Calculated properties

| Compound | Symmetry | Functional | Calculated band gap [eV] |
|---|---|---|---|
| NaYMgWO6 | P21 | r²SCAN+U | 4.13 |
| CaAg2Sn2Cl8 | No. 34 | HSE | 3.25 |